1. Sc2In3N5 (space group R3m): HSE06 computed direct band gap 1.781 eV
2. Hf2CN4 (space group P-3m1), (10-11) surface, 11.3 Å film: PBEsol computed direct band gap 2.794 eV